Computed values

- α-quartz SiO₂(0001), fully dehydroxylated, Si–O–Si bridged, etch step (*O)2SiF2 + HF(g) + HF(g) → (*O)SiF3 + *OH + HF(g) (HF breaking the Si-O back bond, with a second HF as the proton's relay; once the site has reacted with 2 HF), 1.44 nm² cell: HSE06-D3(BJ)//r²SCAN+rVV10 with a CCSD(T) cluster correction (remark: r2SCAN+rVV10 missed its lab check on barriers) activation barrier relative to the adsorbed reactants 1.10 eV, ETS (relative to separated reactants) 0.43 eV, reverse activation barrier with respect to the adsorbed final state 0.98 eV
- amorphous Si3N4 with 4.3 NH2 and 4.3 NH per nm², etch step (*N)SiF3 + HF(g) + HF(g) → *NH + HF(g) + SiF4(g) (HF breaking the last Si-N back bond, with a second HF as the proton's relay; once the site has reacted with 2 HF), at the Si that starts bonded to F at 1.57, F at 1.58, F at 1.59 and N at 1.68 Å, whose 1.68 Å bond breaks, 1.16 nm² cell: HSE06-D3(BJ)//r²SCAN+rVV10 (remark: r2SCAN+rVV10 missed its lab check on barriers; a barrierless path may exist; a higher saddle may lie on the way; a proton is already shared or passed in the adsorbed state; its edge-sharing tetrahedra may be unusually reactive; one patch of a glass that a learned potential made; one site of one small amorphous model; the reference surface relaxed to a lower form; the saddle covers only a later part of the step; the surface is metastable, as it has a lower form) activation barrier relative to the adsorbed reactants 1.17 eV